Computed values

1. AlAsGa4P4 in Imm2, no. 44, +2.25% shear strain between [100] and [010]: hybrid DFT (HSE06) mean distance to the nearest neighbour 2.376 Å, shortest distance from Ga to its first shell of neighbours 2.370 Å, longest distance from Ga to its first shell of neighbours 2.428 Å
2. Au3Zn in Immm, no. 71, on the lattice of Au3Al: DFT (r2SCAN) mean distance to the nearest neighbour 2.699 Å, mean distance from the Zn site to its 8 nearest neighbours 2.726 Å